* Al(N(CH3)2)2(CH3) adsorbed on Al-terminated Al3Ta(110): RPBE//rev-vdW-DF2 (remark: the same calculation in rev-vdW-DF2 missed its lab check on binding energies) harmonic-oscillator adsorption free energy at 10 Pa, 200 °C 0.34 eV, harmonic-oscillator adsorption free energy at 10 Pa, 300 °C 0.67 eV, harmonic-oscillator adsorption free energy at 10 Pa, 400 °C 1.01 eV
* MoF₅ on Mo(111): r2SCAN+rVV10//rev-vdW-DF2 (remark: the same calculation in rev-vdW-DF2 missed its lab check on binding energies; some starts fell apart, so it may be short-lived) harmonic-oscillator adsorption free energy at 10 Pa, 200 °C -4.13 eV, harmonic-oscillator adsorption free energy at 10 Pa, 300 °C -3.83 eV, harmonic-oscillator adsorption free energy at 10 Pa, 400 °C -3.53 eV
* CH₃C(CH₃)NH on Si-terminated hexagonal MoSi₂(101̄1): rev-vdW-DF2 (remark: this method missed its lab check on binding energies) harmonic-oscillator adsorption free energy at 10 Pa, 200 °C -0.45 eV, harmonic-oscillator adsorption free energy at 10 Pa, 300 °C -0.15 eV, harmonic-oscillator adsorption free energy at 10 Pa, 400 °C 0.14 eV
* SiH₃CH₃* on Si-terminated C54-TiSi₂(111): rev-vdW-DF2 (remark: this method missed its lab check on binding energies) harmonic-oscillator adsorption free energy at 10 Pa, 200 °C 0.70 eV, harmonic-oscillator adsorption free energy at 10 Pa, 300 °C 0.93 eV, harmonic-oscillator adsorption free energy at 10 Pa, 400 °C 1.15 eV